First-principles data

- Fe-microcline (KFeSi<sub>3</sub>O<sub>8</sub>): r2SCAN+U modulus of elasticity in shear 25 GPa, Young's modulus E 65 GPa
- CaPd<sub>2</sub>Ga<sub>2</sub>(101) surface (P4/nmm): r2SCAN meta-GGA γ<sub>surf</sub> 1.16 J/m2
- TaNiPt (Pmmn): r2SCAN meta-GGA K<sub>0</sub> 235 GPa
- PdAl<sub>4</sub>F<sub>15</sub> (C2): HSE06 hybrid DFT computed bandgap energy 2.29 eV